r2SCAN+rVV10 run on wurtzite-phase AlN (0001) layer between two grounded Si-terminated CoSi2 (111) contacts, 8 cation planes thick, fluorite-type CoSi2 strained to fit the film, abrupt single-domain model, planes counted from the interface that the polarization points away from (remark: not checked against measurements; an electrode reconstructed) finished: Bader charge averaged over the cations in cation plane 7 = 2.40 e, Bader charge averaged over the cations in cation plane 8 = 2.29 e
r2SCAN+rVV10 run on m-phase Hf0.5Zr0.5O2 (P21/c) with a cerium content of 6.25% of all cations, epitaxially strained to the (001) plane of the polar phase at +3% biaxial strain, in its own lowest-energy orientation, single Hf15Zr15Ce2O64 SQS finished: effective coordination number of O = 3.4, mean bond length around O = 2.149 Å
PBE0-D3(BJ) on r2SCAN+rVV10 geometries run on hydrogenated amorphous silicon carbonitride (SiCN:H) with 39% H (modelled as Si36N22C28H54), reaction Si-C + HBr → Si-Br + H-C of one molecule with one Si-C bond, mean over 3 typical bonds (remark: the same calculation in r2SCAN+rVV10 missed its lab check on reaction energies; the glass is a bond-switching model; many such bonds gave no path) finished: Δ_rE relative to the infinitely separated molecule and glass, negative if exoergic = 0.33 eV
r2SCAN+rVV10 run on SiN:H (Si-rich, amorphous, H content 13 at.%, model Si52N56H16), reaction Si-N + NH3 → Si-NH2 + H-N of one molecule with one Si-N bond, one representative 1.71 Å bond, attacked Si coordinated by 1 H and 3 N, leaving N by 3 Si at 115° and 118° to that bond (remark: barely checked against measurements; the glass is a bond-switching model; other bonds change too; probably about 0.2 eV too low, to judge by coupled cluster on molecules; includes the molecule's move from another atom, where it may react more easily; the attacked bond doesn't fully break) finished: E_act with respect to the molecule's most favorable state next to the bond = 2.37 eV
r2SCAN+rVV10 run on a-SiO2 slab with 4.1 surface OH per nm², reaction O-[C4H12NSi]* + WF6 → O-WF5* + [C4H12NSi]F at a full inhibitor layer of bis(dimethylamino)dimethylsilane (bound by SiMe2(NMe2)2 + H* → SiC4H12N* + C2H7N; 2.1 per nm²), 1.45 nm² periodic slab model (remark: one patch of a glass that a learned potential made; the slab has a lower form) finished: reacting Si-F distance at the transition state = 2.06 Å, reacting W-O distance at the transition state = 2.11 Å, reacting Si-O distance at the transition state = 2.05 Å, reacting W-F distance at the transition state = 1.99 Å
LAK on r2SCAN geometries run on amorphous InGaZnO_x (In/Ga/Zn molar ratio 3/1/2), In atom (neighbours O at 2.04, 2.07, 2.07, 2.19 and 2.39 Å; nearest metal Ga at 2.89 Å; 4.41 Å from the defect) at an O vacancy holding two H (charge +1; as two H on metals; the missing O was bonded to 2 In, 1 Ga and 1 Zn; nearest metals In at 2.1 Å, In at 2.1 Å, Ga at 2.3 Å, Zn at 2.8 Å and Ga at 3.3 Å) (remark: a learned potential made the glass; the isotropic part lacks core polarization; this form is never the stable one in HSE06) finished: ¹¹⁵In hyperfine tensor average (A_xx + A_yy + A_zz)/3 = 54.1 MHz, ¹¹⁵In HFCC (smallest-magnitude principal component) = 49.1 MHz, ¹¹⁵In HFCC (intermediate-magnitude principal component) = 49.5 MHz, principal hyperfine parameter A_ii of ¹¹⁵In (largest in magnitude) = 63.7 MHz
LAK on r2SCAN geometries run on amorphous InGaZnO4 of low density (5.53 g/cm³), O atom (bonded to 1 In and 2 Ga; 3.35 Å from the defect) at an O vacancy holding one H (charge -1; as H on metal; the missing O was bonded to 2 In and 1 Zn; nearest metals Zn at 1.7 Å, In at 1.7 Å, In at 2.3 Å, Zn at 3.2 Å and In at 3.3 Å) (remark: such values missed their lab check; a learned potential made the glass; metals trap two of the electrons, and in HSE06 such forms are almost never as stable as charge +1) finished: ¹⁷O quadrupole coupling C_Q (eQV_zz/h) = 3.45 MHz
r2SCAN-D4//ωB97X-D3(BJ) run on the gas-phase reaction MoH2Cp2 + SiH3OSiOSiH3 → MoH(SiH(OSiH3)2)Cp2, second reactant: a molecular model of a twofold Si, which is a silylene; surface modeled: silica (remark: not checked against measurements) finished: H(products) − H(reactants) at 298 K = -198.4 kJ/mol
optB88-vdW//rev-vdW-DF2 run on reaction ScCp2* → Sc(Cp)* + (Cp)* on Al/Sc-terminated Al3Sc(111) (remark: this method puts whole depositions too far uphill) finished: reaction energy for separately adsorbed reactants and products = -0.05 eV
PBEsol ΔSCF on r2SCAN+rVV10 geometries run on Ru(0001) (clean surface), C atom (bonded to H and 2 C, and to Ru of the surface; C-C 1.44 Å, C-surface Ru 2.17 Å; one of 2 alike) of intact adsorbed PhSH, at a coverage of 0.99/nm² (remark: its lab check passed, but had no case like this; at best metastable, as a reacted form is lower) finished: Fermi-referenced C 1s XPS binding energy calibrated to a single measured peak = 284.37 eV
r2SCAN+rVV10 run on CH3F on fluorinated α-Al2O3(0001) with 15.3 bridging F/nm², not dissociated, surface concentration 0.73E14 cm-2 finished: minimum nonbonded F(ads)···Al(surf) distance = 3.15 Å, maximum adsorption-induced C–F bond length change = 0.007 Å, maximum adsorption-induced C–H bond length change = -0.001 Å
transition-state theory on rev-vdW-DF2//r2SCAN+rVV10 run on a-HfO2 slab with 6.7 surface OH per nm², reaction O-H* + Ru(EtCp)2 → O-Ru(EtCp)* + EtCpH (Ru(EtCp)2 = bis(ethylcyclopentadienyl)ruthenium), 1.19 nm² slab cell, gas phase at 10 Pa (remark: this method missed its lab check on sticking probabilities; crowded by its periodic images; one patch of a glass that a learned potential made) finished: activation energy for reaction out of the adsorbed state from the Arrhenius equation at 250 °C = 1.93 eV, log10(k/s⁻¹) from the adsorbed state at 250 °C = -6.7
r2SCAN+rVV10//rev-vdW-DF2 run on the reaction cyclo[CCH2CH2CHCCH2CH2CH]* + O* → cyclo[CCH2CH2CHCCHCH2CH]* + OH* on Ir(111) (remark: the same calculation in rev-vdW-DF2 missed its lab check) finished: activation barrier from reactants adsorbed at infinite separation = 1.29 eV
ωB97M-V//ωB97X-D3(BJ) run on gaseous PtO, name: platinum monoxide finished: 2S+1 (ground state) = 3
HSE06 ΔSCF run on (001)Si/SiO2 structure, O atom (bonded to 2 Si at 1.58 to 1.81 Å with an angle of 139°; 0.0 Å from the defect's centre; 4.0 Å into the amorphous SiO2 from the interface) at an O dangling bond (backed by one Si) (charge -1; 4.0 Å into the amorphous SiO2 from the interface) in a stack (remark: atoms' shifts narrowly missed their lab check; one small model of the interface) finished: core-level shift (CLS) of O 1s from its mean binding energy inside the pristine (defect-free) amorphous SiO2 = -2.64 eV
PW6B95-D3(BJ)//ωB97X-D3(BJ) (ωB97X-V for some structures) run on oxidative addition reaction Ru(C6H6) + NH3 → RuH(C6H6)(NH2) in the gas phase (remark: the same calculation in ωB97M-V missed its lab check on transition metals' reaction enthalpies) finished: H(products) − H(reactants) at 298 K = -151.3 kJ/mol
harmonic transition-state theory on optB88-vdW//rev-vdW-DF2 run on reaction (Cp)* → cyclo[CCHCHCHCH]* + H* on Ni-terminated δ-Ni2Si(100) (axes b < a < c) (remark: the same calculation in rev-vdW-DF2 missed its lab check on barriers) finished: log10(k_f/s⁻¹) at 200 °C = 1.6, log10(k_f/s⁻¹) at 300 °C = 3.5, log10(k_f/s⁻¹) at 400 °C = 4.9, log10 k_b (s⁻¹ per site, unit coverages) at 300 °C = 9.9
HSE06 (partly with r2SCAN force constants) + T-matrix and Boltzmann transport run on cubic AsB (F-43m, no. 216), Hf incorporated on the B sublattice (Hf_B), charge state +1, off-center Hf, free-carrier scattering neglected (remark: the same calculation in r2SCAN missed its lab check on dopants that give free carriers; from a small supercell, whose images affect the defect strongly) finished: phononic thermal conductivity at 300 K with 1 × 10¹⁷ defects per cubic centimeter = 1560 W/m-K, lattice component of the thermal conductivity at 300 K with 1 × 10¹⁸ defects per cm³ = 1140 W/m-K, κ_lat(300 K) at a defect concentration of 1×10¹⁹ cm⁻³ = 371 W/m-K, κ_L at 300 K with 1 × 10²⁰ defects/cm³ = 86.3 W/m-K
RPBE//rev-vdW-DF2 run on CH adsorbed on Rh(111) already carrying 6.0 CO adsorbates per square nanometre, periodic surface cell of 1.01 square nanometres (remark: the same calculation in rev-vdW-DF2 missed its lab check on clean surfaces) finished: E_f (vs. CH4(g), H2(g)) = 1.12 eV, ΔΔE_ads vs. clean surface (positive = weaker binding) = 0.11 eV
r2SCAN+rVV10 run on Ge-substituted Al0.75Sc0.25N in the zinc blende structure, 12.5% of cation sites, charge-balanced by empty cation sites (4.17% of cation sites), cell and ions relaxed to zero stress, single Al28Sc12Ge6N48 SQS cell finished: unit-cell volume per cation site = 22.89 Å3
optB88-vdW//rev-vdW-DF2 run on reaction iPr-amd* → CH3CH(CH2)NC(CH3)NCH(CH3)CH3* + H* on Al-terminated θ-CuAl2(001), iPr-amd: N,N'-diisopropylacetamidinate (remark: not checked against measurements) finished: reaction energy for separately adsorbed reactants and products = 0.13 eV
PBEsol on r2SCAN geometries run on N4Si3, N PKA, β-Si3N4 type, primary knock-on atom on a 3-fold axis with 3 bonds to Si, simulation cell of 182 atoms at 0 K, initial velocity along [-0.01 0.26 -0.26 -1], at 64° to the vector to a bonded neighbour, aimed 1.5 Å off the N atom 2.4 Å ahead, one run at a recoil energy of 17.2 eV (remark: not checked against measurements) finished: total formation energy of the relaxed residual defects = 7.78 eV
B2GP-PLYP-D3(BJ)//ωB97X-D3(BJ) run on dissociative electron capture by gaseous Zr(GeH3)Cl3 to give Zr(GeH3)Cl2 + Cl⁻ (remark: not checked against measurements) finished: thermochemical onset at 0 K = 1.66 eV
transition-state theory on optB88-vdW//r2SCAN+rVV10 run on AlN(0001) with θ(NH2) = 0.75 and θ(NH3) = 0.25 per top-layer Al atom, reaction N-H* + Ru(EtCp)(NC4H4) → N-Ru(NC4H4)* + EtCpH (Ru(EtCp)(NC4H4) = (ethylcyclopentadienyl)(pyrrolyl)ruthenium), 1.00 nm² slab cell, gas phase at 10 Pa (remark: r2SCAN+rVV10 missed its lab check on sticking probabilities; a higher saddle may lie on the way; a lower path may exist; crowded by its periodic images; the polar slab has an unscreened field; with estimated vibrations) finished: log10(k/s⁻¹) from the adsorbed state at 250 °C = -9.5
RPBE on rescaled r2SCAN geometries run on Cu (Fm-3m, no. 225), freestanding NW (wire axis ∥ [111], D = 1.27 nm), 69 atoms per unit cell (remark: this method missed its lab check on elements' work functions) finished: workfunction ϕ = 4.13 eV
rev-vdW-DF2//r2SCAN+rVV10 run on HfCp(NMe2)3 adsorbed on Si0.5Ge0.5(100)-(2×1), with one Cl on each dimer atom, not dissociated, surface concentration 0.82E14 cm-2 (remark: not checked against measurements; the gap nearly closes, so it's sensitive to the cell and method; one random arrangement of the alloy) finished: adsorption energy (negative if bound) = -0.57 eV
scalar-relativistic PBE0 run on isolated neutral H–Cs atom pair, zero of energy at infinitely separated atoms, lowest electronic state obtained (remark: not checked against measurements) finished: V(r = 0.05 Å) = 10209.2 eV, V(r = 0.07 Å) = 6371.3 eV, V(r = 0.1 Å) = 3698.9 eV, V(r = 0.125 Å) = 2567.3 eV, V(r = 0.15 Å) = 1885.3 eV, V(r = 0.2 Å) = 1134.7 eV
DD-RSH-CAM run on rutile O2Ti (P42/mnm, no. 136), Y incorporated on the Ti sublattice (Y_Ti) (remark: this method missed its lab check) finished: (1+/1-) CTL above the VBM = 0.94 eV, (1+/1-) CTL below the CBM = 3.15 eV
PBE0-D3(BJ)//ωB97X-D3(BJ) run on gas-phase dissociative electron attachment e⁻ + YMe3 → YMe2 + CH3⁻ (remark: not checked against measurements) finished: thermochemical onset at 0 K = 2.76 eV
rev-vdW-DF2 run on O–Si bond scission of SiO* to O* + Si* over the Al termination of Al3Ti(110) (remark: this method missed its lab check; no saddle, as the path falls straight to the products; the top lies below the separated reactants or products) finished: maximum energy along the proposed reaction path, relative to the adsorbed reactant = -0.10 eV, E_a,app along the proposed path (gas-phase reactant as reference) = -2.65 eV
r2SCAN meta-GGA run on β-Ga2O3 (-301)-TB (remark: not checked against measurements) finished: work of decohesion to relaxed, pristine free surfaces = 1.40 J/m2, bulk cleavage energy on the grain boundary planes = 2.47 J/m2
ωB97M-V/SMD//B3LYP-D4 run on first intermediate in the aqueous cleavage of the Si-Si bond of SiH-Si across the dimer of a nine-atom cage cut from Si(100) and capped with H (a cluster model of silicon) by F⁻, 3 further explicit waters, etchant at 1 mol/L, associative path; at this point: adduct finished: Wiberg bond order between the central Si and the leaving Si = 0.94, IAO partial charge of the central Si = 0.39 e, intrinsic atomic orbital (IAO) charge of the departing silicon = 0.02 e, Si-F WBO (newly formed bond) = 0.26